Simulation summary

## saltonseaite (MnNaK₃Cl₆) in #167
r²SCAN+U+rVV10 results
DOS effective mass m_d* of the conduction band: 24 m_0
effective density of states in the conduction band at room temperature: 2.9e+21 cm⁻³
splitting between the lowest CB and the next like-spin CB: 0.00 eV
m_h*: 5.4 m_0
hole DOS mass m_dh: 10 m_0
effective DOS N_v (T = 300 K): 8.3e+20 cm⁻³

## PdNa₂S₈O₂₆ in #14
r2SCAN results
DOS effective mass m_d* of the conduction band: 18 m_0
effective density of states in the conduction band at room temperature: 1.9e+21 cm⁻³
spacing of the two lowest CBs: 0.00 eV
hole DOS mass m_dh: 26 m_0
effective DOS N_v (T = 300 K): 3.3e+21 cm⁻³
energy separation ΔE to the next valence band: 0.00 eV

## C₄H₂₀Cl₄CoN₂O₄ in #2
r²SCAN+U+rVV10 results
DOS effective mass m_d* of the conduction band: 13 m_0
effective density of states in the conduction band at room temperature: 1.2e+21 cm⁻³
splitting between the lowest CB and the next like-spin CB: 0.88 eV
energy of the opposite-spin conduction band minimum above the CBM: 1.45 eV
m_h*: 5.3 m_0
hole DOS mass m_dh: 7.7 m_0

## NH₄H₂PO₃ in #14
r²SCAN+rVV10 results
DOS effective mass m_d* of the conduction band: 5.2 m_0
effective density of states in the conduction band at room temperature: 3e+20 cm⁻³
spacing of the two lowest CBs: 0.00 eV
m_h*: 5.2 m_0
hole DOS mass m_dh: 6.5 m_0
effective DOS N_v (T = 300 K): 4.2e+20 cm⁻³